[transition-state theory on ωB97M-V//r2SCAN+rVV10] amorphous HfO2 surface with an OH density of 6.7 nm⁻², (cyclopentadienyl)tris(dimethylamido)hafnium adsorbed on a full inhibitor layer of acetylacetone (enol) (bound by Hacac + OH* → C5H7O2* + H2O; 3.3 per nm²), 1.19 nm² cell, gas at 10 Pa (remark: not checked against measurements; one patch of a glass that a learned potential made; with estimated vibrations): lg θ_eq for molecular adsorption at 250 °C, with no reactions considered = -7.6
[transition-state theory on optB88-vdW//r2SCAN+rVV10] clean TiN(100) surface, trichloro(propyl)silane adsorbed, 1.16 nm² cell, gas at 10 Pa (remark: not checked against measurements): lg θ_eq for molecular adsorption at 250 °C, with no reactions considered = 0.0